* Fe₂GaO₄ in No. 74: DFT-PBEsol a 5.723 Å, lattice constant b 5.967 Å, unit-cell parameter c 8.423 Å, calculated density 5.667 g/cm^3, mean nearest-neighbour (NN) spacing 1.937 Å, shortest center-to-vertex distance in the O coordination polyhedron 1.880 Å
* tetragonal hafnium(IV) oxide: GW (G₀W₀@PBE) computed minimum direct band gap 6.430 eV; vs observed: HfO2 (phase not stated): smallest direct gap = 5.9 eV
* WMo₃Te₈ in No. 44: rev-vdW-DF2 (remark: doubtful) average electron effective mass 0.48 mₑ
* Na2ClBr in R-3m: DFT-PBE formation energy per atom -1.77 eV atom⁻¹